DFT results

With optB88-vdW, we obtain for Ca$_{\mathrm{Au}}$ in gold (space group Fm$\bar{3}$m, cubic) (1.85% Ca-doped) a DOS within ~0.4 eV of E$_{F}$ of 0.288 states/eV per atom.